Simulation summary

When cubic SrHfO₃ [Pm3̄m] is calculated with GGA-PBEsol, the bulk modulus is 177 GPa.